Simulation summary

r2SCAN predicts that the (10-10) surface of ThIrAl (P-62m) (6.2 Å film) has a specific surface energy of 1.6 J m-2.

HSE06 gives the (100) surface of HfTaC2 (P4/nmm) (6.4 Å film) (remark: doubtful: it includes the strain energy of another functional's geometry) a specific surface energy of 3.7 J m-2.

r2SCAN+SOC predicts that Mo₄V(100) (No. 12) (slab thickness = 6.3 Å) has a specific surface energy of 3.2 J m-2.

r2SCAN predicts that Sc₂SbSe(11-20) (No. 187) (slab thickness = 5.9 Å) has a specific surface energy of 1.1 J m-2.

PBEsol predicts that Sn₈Co(10-10) (No. 189) (slab thickness = 13.9 Å) has a specific surface energy of 0.4 J m-2.

HSE06 predicts that the (010) surface of YNb2O6 (C2/m) (5.7 Å film) (remark: doubtful: it includes the strain energy of another functional's geometry) has a specific surface energy of 0.9 J m-2.

GAM gives Sc₅MgSe₆(010) (No. 12) (slab thickness = 17.2 Å) (remark: doubtful: it includes the strain energy of another functional's geometry) a specific surface energy of 0.6 J m-2.

MACE-MPA-0 (machine-learned potential) predicts that TiCu₂Li₂S₄(001) (No. 121) (slab thickness = 11.2 Å) has a specific surface energy of 0.4 J m-2.

HSE06 predicts that Zn₃Au₂(100) (No. 43) (slab thickness = 4.6 Å) (remark: doubtful: it includes the strain energy of another functional's geometry) has a specific surface energy of 0.7 J m-2.

LDA gives wurtzite CuH(11-20) (slab thickness = 8.5 Å) (remark: doubtful: it includes the strain energy of another functional's geometry) a specific surface energy of 0.6 J m-2.

r2SCAN+SOC gives the (10-10) surface of ZrCu2Sn (P63/mmc) (7.4 Å film) (remark: doubtful: it includes the strain energy of another functional's geometry) a specific surface energy of 1.8 J m-2.

PET-OMat-S (machine-learned potential) predicts that Sc₂MgGe₂(100) (No. 127) (slab thickness = 13.9 Å) has a specific surface energy of 1.3 J m-2.